Computed values

At the DFT-PBEsol level, wurtz-kesterite Ag2FeS4Si (moments alternating up-down-up-down) shows a mean distance to the nearest neighbour of 2.244 Å.

According to DFT (LDA), rhombohedral Co3GeRuSi3 [R3] ((0001) in-plane biaxial strain of -2%) has a density of states within about 0.2 eV of the Fermi level of 0.693 states/eV per atom, a spin polarisation near the Fermi level of -10.37 %, a largest spin moment on one atom of 0.149 μB, an energy relative to the unstrained cell of 11.30 meV/atom and a mean in-plane stress, positive in tension of -8.047 GPa.